Computed values

DFT (r2SCAN) run on YAg(1 1 1) surface in Pm-3m, terminated by Y over Ag finished: work function = 2.60 eV
DFT (r2SCAN) run on Sr2PdZn3Ga4 in P-4m2, (001) surface, ending in Zn over 2 Ga finished: work function = 4.03 eV
DFT (r2SCAN) run on antiperovskite Ca3SnO in Pm-3m, (210) surface, ending in CaSn over Ca2O finished: work function = 3.25 eV
DFT (r2SCAN) run on Ti6In2N(10-10) surface in P-3m1, terminated by TiIn over 2 Ti finished: work function = 4.38 eV
DFT (r2SCAN) run on C15 CaAl2(1 0 0) surface in Fd-3m, terminated by 2 Al over Ca finished: work function = 3.99 eV
DFT (r2SCAN) run on Zr5C4O(0001) surface in R-3m, terminated by Zr over C finished: work function = 4.60 eV
DFT (r2SCAN) run on FeCoB2(0 0 1) surface in Amm2, terminated by Co over B finished: work function = 4.91 eV
DFT (r2SCAN) run on MgGa5O8(1 1 1) surface in F-43m, terminated by Ga over Mg finished: work function = 2.79 eV
DFT (r2SCAN) run on MnAl10(1 1 1) surface in Fd-3m, terminated by 3 Al over 3 Al and 3 Al finished: work function = 4.34 eV
DFT (r2SCAN) run on YRh3O6 in Cmmm, (110) surface, ending in 0.5 O (out of 2 O) over O, 2 Rh, O, 2 O and YRh finished: work function = 4.99 eV
DFT (r2SCAN) run on Y6In2O in Fm-3m, (100) surface, ending in Y2In2 over Y4O finished: work function = 2.96 eV
DFT (r2SCAN) run on MnCo4Al5(1 0 0) surface in P4/mmm, terminated by 5 Al over MnCo4 finished: work function = 3.60 eV
DFT (r2SCAN) run on VAs(1 1 0) surface in Cmcm, terminated by As over 2 V finished: work function = 5.03 eV
DFT (r2SCAN) run on PdPb2 in I4/mcm, (110) surface, ending in Pb over 2 Pd finished: work function = 3.96 eV
DFT (r2SCAN) run on CaY3In2(1 0 0) surface in Pmma, terminated by Y2In2 over CaY finished: work function = 3.66 eV
r2SCAN+rVV10 run on La3TiBi5(10-10) surface in P63/mcm, terminated by La over Bi finished: work function = 3.33 eV